Calculated properties

transition-state theory on PBEsol run on single Al atom adsorbed on the Rh(111) surface at a biaxial tensile strain of 3% (remark: not checked against measurements) finished: rate per path of hopping in the easiest direction (25 °C) = 3.1e+08 s⁻¹, rate per path of hopping in the easiest direction (100 °C) = 2.1e+09 s⁻¹, rate per path of hopping in the easiest direction (250 °C) = 1.9e+10 s⁻¹, rate per path of hopping in the easiest direction (400 °C) = 6.4e+10 s⁻¹
transition-state theory on RPBE with r²SCAN+rVV10's prefactor run on single Ru adatom on Pt(111) covered by one pseudomorphic Cu layer (remark: not checked against measurements; the adatom is metastable, as it's lower once it enters or rearranges the surface; it's partly embedded in the top layer; functionals disagree on its spin; the added element's arrangement is assumed; only a scale, as the barrier is under 3 kT) finished: rate per path of hopping in the easiest direction (25 °C) = 2.8e+11 s⁻¹, rate per path of hopping in the easiest direction (100 °C) = 4.6e+11 s⁻¹, rate per path of hopping in the easiest direction (250 °C) = 8.4e+11 s⁻¹, rate per path of hopping in the easiest direction (400 °C) = 1.2e+12 s⁻¹